DFT results

Compound, Case, Theory, Remark, Result
"Ca- and W-codoped o-ZrO2 (Pca2₁), Ca at 3.12% and W at 3.12% of the cation sublattice", "zero pressure, one Zr30CaWO64 SQS", r²SCAN+rVV10, not checked against measurements, lattice parameter a 5.275 Å; cell parameter b 5.064 Å; c-axis length 5.089 Å
perovskite BaZrO3 with 1 Zr replaced by Ce in a supercell of 8 formula units, "unstressed R-3 structure, pseudo-cubic axes ordered a ≤ b ≤ c", DFT-LDA, not checked against measurements, "lattice parameter a 4.170 Å; unit-cell edge length b 4.170 Å; cell length c 4.170 Å; V/Z 72.50 Å^3; average M–X–M angle between connected octahedra 166.8 °; largest deviation of α, β or γ from 90° 0.2 °"
"scandium-doped ZrO2 in the polar Pca2_1 phase, Sc on 12.5% of cation sites with compensating V_O on 3.12% of O sites", "(001) thin film under 0% biaxial strain, one quasirandom Zr28Sc4O62 supercell", r²SCAN+rVV10, not checked against measurements, lattice parameter a 5.232 Å; cell parameter b 5.064 Å; c-axis length 5.103 Å
"Sc-substituted Zn0.67Mg0.33O in the zinc blende structure, 4.17% of cation sites, charge-balanced by empty cation sites (2.08% of cation sites)", "zero pressure, one Zn29Mg16Sc2O48 SQS", r2SCAN meta-GGA, not checked against measurements, lattice parameter a 4.569 Å
"layered hexagonal ZnO alloyed with Na and B (4.17% and 4.17% of the cation sublattice, respectively), flat layers imposed", "zero pressure, one Zn44Na2B2O48 SQS", DFT-LDA, not checked against measurements, lattice parameter a 3.336 Å; c-axis length 4.496 Å
Li/Ta co-doped rocksalt AlN with 8.33% Li and 8.33% Ta on the cation sites, "zero pressure, one Al40Li4Ta4N48 SQS", r²SCAN+rVV10, not checked against measurements, lattice parameter a 4.089 Å
wurtzite GaN with Mg on 37.5% of the cation sites and Mo on 12.5% of the cation sites, "stress-free, one quasi-random Ga24Mg18Mo6N48 cell", DFT (PBEsol), not checked against measurements, lattice parameter a 3.298 Å; c-axis length 5.204 Å
zinc blende AlN with Zn on 8.33% of the cation sites and Sn on 8.33% of the cation sites, "stress-free, one quasi-random Al40Zn4Sn4N48 cell", r2SCAN meta-GGA, not checked against measurements, lattice parameter a 4.434 Å
wz-ZnS with a cation-site Mg concentration of 4.17%, "zero pressure, one Zn46Mg2S48 SQS", DFT (PBEsol), not checked against measurements, lattice parameter a 3.792 Å; c-axis length 6.220 Å
rutile-structured TiO2 with 2 scandium substituted for titanium and 1 missing oxygen atom per 8 formula units, "lowest-energy configuration found, (110) film epitaxially strained to MoO2, space group Cm, axes of the ideal rutile cell with a ≤ b", r²SCAN+rVV10, not checked against measurements; for one orientation of the dopants; the film keeps a shear from its dopants' order, lattice parameter a 4.983 Å; unit-cell edge length b 4.994 Å; cell length c 2.782 Å
"zb-GaN:Li,Ta with Li on 12.5% and Ta on 12.5% of cation sites", "zero pressure, one Ga36Li6Ta6N48 SQS", DFT-LDA, not checked against measurements, lattice parameter a 4.503 Å
Al-doped wurtzite ZnO with Al on 4.17% of cation sites and charge-compensating vacancies on 2.08% of cation sites, "zero pressure, one Zn45Al2O48 SQS", DFT (PBEsol), -, lattice parameter a 3.222 Å; c-axis length 5.197 Å